r²SCAN+U predicts that ScV2O6 [Pnc2] has a B$_{0}$ of 170 GPa.